formula; case; method; remark; most stable defect charge state at the valence-band edge of 4H-SiC [e]; equilibrium defect charge with EF aligned to the bottom of the conduction band of 4H-SiC [e]
Al_Si near the interface of SiO₂ with the polar (0001) and (000-1) faces of 4H-SiC; depth 5.9 Å in the 4H-SiC, SiO₂ on Si-face (0001), interface 1; HSE06; "one site in one model; shallow levels aren't counted"; 0.00; -1